Computed values

Compound	Case	Theory	Remark	Adiabatic ionisation potential (AIP) [eV]
gaseous Ta(OH)(OtBu)2	name: bis(tert-butoxo)(hydroxo)tantalum	ωB97M-V//ωB97X-D3(BJ)	not checked against measurements	5.66
gaseous CoCl(thf)	name: chloro(tetrahydrofuran)cobalt	ωB97M-V//ωB97X-D3(BJ)	not checked against measurements	6.96
gaseous SbH(NEt2)	name: (diethylamido)hydridoantimony	ωB97M-V//ωB97X-D3(BJ)	not checked against measurements	6.62
gaseous TaCl3(NiPr2)	name: trichloro(diisopropylamido)tantalum	ωB97M-V//ωB97X-D3(BJ)	not checked against measurements	6.28